DFT results

* SiO<sub>2</sub> on Si(001), Si dangling bond (backed by three Si, a model of the Pb1 centre) near the interface, 0.6 Å into the Si from interface 2, total charge 0, reaction: Si-H + H2S → Si-SH + H2: r2SCAN+rVV10 (remark: one path at one site in one model; not checked against measurements) E<sub>a</sub>,rev 1.86 eV